TASK predicts that O vacancy near the amorphous HfO₂/amorphous Al₂O₃ interface (at a depth of 1.0 Å in amorphous Al₂O₃ from interface 2, with 2 Al and 1 Hf nearest neighbors) (remark: one site in one model; shallow levels aren't counted; a lower structure may be missing) has a stable charge with the Fermi level at the VBM of amorphous HfO2 of 2 e and a stable charge with the Fermi level at the CBM of amorphous HfO2 of 0.00 e.